Q: What does r2SCAN+rVV10 give for recoil-free γ-ray resonance absorption by gold-197 in AgAuIn2S4 [I-42m]?
A: The quadrupole splitting ΔEQ of Au is -0.79 mm/s, the EFG Vzz (Au) is -7.44 ×10²¹ V/m² and the asymmetry parameter η of the Au EFG tensor is 0.00.

Q: What does r²SCAN give for recoil-free γ-ray resonance absorption by gold-197 in Mg2Ag5Au [Pbam]?
A: The quadrupole splitting ΔEQ of Au is -0.92 mm/s, the EFG Vzz (Au) is -8.15 ×10²¹ V/m² and the asymmetry parameter η of the Au EFG tensor is 0.62.

Q: What does r²SCAN give for the 197Au Mössbauer spectrum of Mg4Pt2AgAu [R-3m]?
A: The quadrupole splitting ΔEQ of Au is -0.01 mm/s, the EFG Vzz (Au) is -0.116 ×10²¹ V/m² and the asymmetry parameter η of the Au EFG tensor is 0.00.

Task: estimate the r²SCAN result for recoil-free γ-ray resonance absorption by gold-197 in Rb3Au2I [I4/mmm].
Answer: quadrupole splitting ΔEQ of Au 0.02 mm/s, EFG Vzz (Au) 0.22 ×10²¹ V/m² and asymmetry parameter η of the Au EFG tensor 0.00